harmonic transition-state theory on rev-vdW-DF2 run on CH3CHCH(ads) → CH3CCH(ads) + H(ads) on NiAl(110) with mixed Al/Ni termination (remark: this method missed its lab check on barriers) finished: decadic logarithm of the forward rate coefficient in s⁻¹ at 200 °C = 6.8, decadic logarithm of the forward rate coefficient in s⁻¹ at 300 °C = 7.9, decadic logarithm of the forward rate coefficient in s⁻¹ at 400 °C = 8.6, log10 of the reverse rate constant in s⁻¹ at 300 °C, per site at unit coverages = 4.3
B3LYP-D4/C-PCM run on second transition state in the aqueous oxidation of the Ge-Si bond of GeH(SiH3)(OH)-SiH3 (a cluster model of SiGe) by peracetic acid, 3 further explicit waters, etchant at 1 mol/L, multistep oxidation; at this point: Ge-O forms, Ge-Si breaks, O-O breaks and 2 H transfers finished: d(Ge–Si) for the bond to the leaving group = 2.484 Å, imaginary frequency magnitude = 453 1/cm, forming Ge–O bond distance = 2.686 Å, ∠(incoming group···central atom–leaving group) = 40 °
HSE06 on r2SCAN geometries run on melt-quenched amorphous InGaZnO4 (quench rate 270 K/ps), O atom (bonded to 2 In and 2 Zn; 3.50 Å from the defect) at an O vacancy holding one H (charge +1; as H on metal; the missing O was bonded to 1 In and 3 Zn; nearest metals Zn at 1.9 Å, Zn at 2.3 Å, In at 2.6 Å, Zn at 2.9 Å and Ga at 3.2 Å) (remark: such values missed their lab check; a learned potential made the glass; includes a lasting rearrangement of the glass) finished: C_Q(¹⁷O) = 5.10 MHz
ωB97M-V//ωB97X-D3(BJ) run on gaseous Hf(NMe2)2(OMe), name: bis(dimethylamido)(methoxo)hafnium finished: proportion of Hf 5d character in the vertically ionised molecular orbital = 58 %, proportion of Hf 6s character in the vertically ionised molecular orbital = 36 %, root-mean-square orbital radius r_rms of the electron removed by vertical ionization = 1.8 Å
ωB97M-V/SMD//B3LYP-D4 run on first-formed intermediate in the aqueous reaction of HF2⁻ with the SiO2 model cluster SiF3-OSi(OSiH3)3 that breaks the silicon–oxygen bond, 3 further explicit waters, etchant at 1 mol/L, associative path; at this point: adduct finished: Si(central)–O(leaving) Wiberg index = 0.67, IAO charge on the central Si atom = 2.05 e, IAO charge on the leaving O = -1.01 e
r2SCAN+rVV10 run on 2×1-reconstructed Si(001), otherwise H-terminated, reaction B2H6(g) → BH3* + BH3(g) (dissociative adsorption) at the two atoms of one dimer (bare Ge and bare Ge), cell cross-section 2.36 nm² parallel to the surface (remark: the saddle covers only part of the step) finished: transition-state interatomic distance of the B–Ge bond made in the reaction = 2.53 Å, d(B–B) at the TS (bond cleaved) = 1.88 Å, transition-state interatomic distance of the B–H bond broken in the reaction, smaller of two values = 1.34 Å, R(B-H) in the transition-state geometry, longer of the two bonds broken = 1.77 Å, minimum possible magnitude of the imaginary frequency at the saddle point = 338 1/cm
HISS run on a Ga dangling bond (backed by three N) near the interface of SiO2 on the polar faces of GaN, 0.7 Å into the GaN from interface 1, the Ga face, (0001), of GaN against SiO2, total charge 0, reaction: Ga• + H2 → Ga-H + H (remark: one path at one site in one model; the released atom ends up bonded, not free; the reactants have a lower arrangement; not checked against measurements) finished: energy change from the isolated neutral dangling bond and gaseous H2 to the initial state = 0.50 eV
PBE0-D3(BJ)//ωB97X-D3(BJ) run on gas-phase silylation Ni(CH2CHCH2)Cp + SiH4 → Ni(SiH3)Cp + CH3CHCH2 (remark: not checked against measurements) finished: ΔH of reaction at 298 K = 55.0 kJ mol⁻¹
B2GP-PLYP-D3(BJ)//ωB97X-D3(BJ) run on gas-phase electron–MnO3 collision process yielding the MnO2⁺ fragment ion, a neutral O atom and 2 free electrons (remark: not checked against measurements; the double hybrid and the other functionals disagree; a ground state's spin is unsure; spin-contaminated; an electronic state is unsure) finished: thermochemical threshold at 0 K = 18.13 eV
LAK on r2SCAN geometries run on amorphous multicomponent oxide with In, Ga and Zn cations in a mole ratio of 2:1:1, O atom (bonded to 3 In and 1 Ga; 2.73 Å from the defect) at an O vacancy (charge 0; the missing O was bonded to 1 In and 2 Ga; nearest metals Ga at 1.6 Å, Ga at 1.6 Å, In at 2.1 Å, Zn at 3.2 Å and In at 3.2 Å) (remark: such values missed their lab check; a learned potential made the glass) finished: C_Q(¹⁷O) = -3.11 MHz
DFT-r2SCAN run on vacancy-compensated Ba-doped Pca2₁ Hf0.5Zr0.5O2, Ba on 3.12% of cation sites and vacancies on 1.56% of O sites, (001) film, +1% epitaxial strain, one Zr16Hf15BaO63 SQS supercell (remark: not checked against measurements) finished: lattice constant a = 5.341 Å, unit-cell dimension along the b axis = 5.105 Å, c-axis lattice constant = 5.078 Å
LAK run on BaIrGe3 in I4mm, r2SCAN structure finished: product of bulk resistivity and electron mean free path for current along a, with constant mean free path = 24.7 ×10⁻¹⁶ Ω m², resistivity–mean free path product for transport along c, constant-λ approximation = 15.6 ×10⁻¹⁶ Ω m², resistivity scaling figure of merit ρλ (constant-λ approximation, from orientation-averaged σ) = 20.6 ×10⁻¹⁶ Ω m²